- GaN, (Zn_Ga–Al_Ga) defect complex, spin-1/2 center with charge 0 and roughly C1 symmetry: r2SCAN on HSE06 geometries N↑ − N↓ summed over all Al atoms 0.00 electrons, N↑ − N↓ summed over all Ga atoms -0.03 electrons, N↑ − N↓ summed over all N atoms 1.00 electrons, N↑ − N↓ summed over all Zn atoms 0.03 electrons
- α-Al2O3 (space group R-3c, rhombohedral), point defect Ni_Al, spin-1/2 center with charge -2 and roughly C1 symmetry: hybrid DFT (HSE06) N↑ − N↓ summed over all Al atoms 0.00 electrons, N↑ − N↓ summed over all Ni atoms 0.95 electrons, N↑ − N↓ summed over all O atoms 0.06 electrons
- AlN, (Ga_Al–B_Al) defect complex, spin-1/2 center with charge +1 and roughly C1 symmetry: r2SCAN on HSE06 geometries N↑ − N↓ summed over all Al atoms 0.01 electrons, N↑ − N↓ summed over all B atoms 0.00 electrons, N↑ − N↓ summed over all Ga atoms 0.00 electrons, N↑ − N↓ summed over all N atoms 0.99 electrons
- rutile O2Ti, (F_O–Al_Ti) defect complex, spin-1/2 center with charge -1 and roughly C1 symmetry: PBEsol on HSE06 geometries N↑ − N↓ summed over all Al atoms 0.00 electrons, N↑ − N↓ summed over all F atoms 0.00 electrons, N↑ − N↓ summed over all O atoms 0.02 electrons, N↑ − N↓ summed over all Ti atoms 0.98 electrons
- m-O2Zr, (Si_Zr–Al_Zr) defect complex, spin-1/2 center with charge 0 and roughly C1 symmetry: r2SCAN on HSE06 geometries (remark: a lower, rearranged state exists) N↑ − N↓ summed over all Al atoms 0.00 electrons, N↑ − N↓ summed over all O atoms 1.02 electrons, N↑ − N↓ summed over all Si atoms -0.01 electrons, N↑ − N↓ summed over all Zr atoms -0.02 electrons
- α-quartz GeO2, (Al_Ge–Al_Ge) defect complex, spin-1/2 center with charge -1 and roughly C1 symmetry: r2SCAN on HSE06 geometries N↑ − N↓ summed over all Al atoms -0.02 electrons, N↑ − N↓ summed over all Ge atoms 0.00 electrons, N↑ − N↓ summed over all O atoms 1.02 electrons